DFT results

With r2SCAN+U, we obtain for Li₁₁Ni₅O₁₆ (space group #8) (remark: the magnetic order is undecided) a net magnetization of 0.00 μB/atom.
Calculations on HfNbNi₆ (space group #187) with r²SCAN yield a bulk modulus B of 216 GPa.
Calculations on CsCl-type TiRe with GGA-PBE yield a crystal density of 12.83 g/cc, a decomposition energy ΔEd (compound minus competing phases) of -103 meV/atom, a cohesion energy of 6.94 eV/atom and a Fermi-level density of states of 0.72 per eV per atom.
Calculations on Ba2LaTaO6 (space group I4/m) with HSE yield a formation energy per atom of -3.19 eV/atom.
With r²SCAN, we obtain for Hf2TaNi4 (space group I4/mmm) an atomic volume of 14.7 Å³/atom.
With HSE, we obtain for Na3LiGe2O6 (space group C2/m) a computed energy gap of 5.47 eV.
Calculations on Nd₂CrN₂S (space group #59) with HSE (remark: 4f levels left out) yield a computed lowest direct bandgap of 0.65 eV.
Calculations on C₂₀Sb₃O₂F₅ (space group #1) with r2SCAN+rVV10 yield a modulus of rigidity (G) of 53 GPa and a modulus of elasticity of 129 GPa.